First-principles data

Calculations on CdO (Pm-3n, no. 223) with DFT-r2SCAN yield a r2SCAN band gap before spin-orbit correction of 0.59 eV. When CdO (Fm-3m) is measured, the optical gap is 2.2 eV.
Calculations on ZrAs2O7 (Pnnm, no. 58) with DFT-r2SCAN yield a r2SCAN band gap before spin-orbit correction of 4.32 eV.
Calculations on BiAs3S6 (P21/m) with DFT-r2SCAN yield a r2SCAN band gap before spin-orbit correction of 1.00 eV.
Calculations on Sr2K4SiP4 (Cc, no. 9) with DFT-r2SCAN yield a r2SCAN band gap before spin-orbit correction of 1.07 eV.
Calculations on Ti2HfCaO7 (P-1, no. 2) with DFT-r2SCAN yield a r2SCAN band gap before spin-orbit correction of 3.40 eV.
With DFT-r2SCAN, we obtain for NH4BC4N4 (I41/a, no. 88) a r2SCAN band gap before spin-orbit correction of 6.58 eV.
Calculations on spodiosite-type Ca2PO4Cl with DFT-r2SCAN yield a r2SCAN band gap before spin-orbit correction of 6.12 eV.
Calculations on K2LiIrF6 (Fm-3m) with DFT-r2SCAN yield a r2SCAN band gap before spin-orbit correction of 2.93 eV.
With DFT-r2SCAN, we obtain for C7H13N5 (P-1, no. 2) a r2SCAN band gap before spin-orbit correction of 5.68 eV.
Calculations on Zn3B7O13Cl (R3c) with DFT-r2SCAN yield a r2SCAN band gap before spin-orbit correction of 5.47 eV.
Calculations on PbCaSe2 (P4/mmm, no. 123) with DFT-r2SCAN yield a r2SCAN band gap before spin-orbit correction of 0.94 eV.
Calculations on (ClO2)GeF5 (C2221) with DFT-r2SCAN yield a r2SCAN band gap before spin-orbit correction of 2.44 eV.
Calculations on CsRbPtTe2 (Imm2) with DFT-r2SCAN yield a r2SCAN band gap before spin-orbit correction of 1.16 eV.
With DFT-r2SCAN, we obtain for C10H8Hg2N6S4 (C2/c, no. 15) a r2SCAN band gap before spin-orbit correction of 3.06 eV.
With DFT-r2SCAN, we obtain for AuInS2 (Pccm) a r2SCAN band gap before spin-orbit correction of 1.51 eV.
With DFT-r2SCAN, we obtain for Mg2TeSe (I-42d) a r2SCAN band gap before spin-orbit correction of 3.05 eV.